First-principles data

titanium gallium fluoride TiGaF5 (C2/c, #15), neutral Ga-on-Ti antisite (GaTi), 28-atom supercell, referenced to the pure elements by r²SCAN (remark: doubtful: it includes the strain energy of another functional's geometry) → ΔE_f 4.03 eV
intermetallic ZrAgCu (P-6m2, #187), neutral Zr vacancy (VZr), 36-atom supercell, referenced to the pure elements by PET-OMat-S (machine-learned potential) → ΔE_f 2.26 eV
Sc4SnC2Se (P-6m2, #187), neutral C vacancy (VC), 32-atom supercell, referenced to the pure elements by OFR2 (remark: doubtful: it includes the strain energy of another functional's geometry) → ΔE_f 2.02 eV
cobalt chromium iron oxide CoCrFeO4 (Imma, #74), neutral O self-interstitial (O_i), 28-atom supercell, referenced to the pure elements by HSE06 (remark: not the ground state; doubtful: it includes the strain energy of another functional's geometry) → ΔE_f 2.58 eV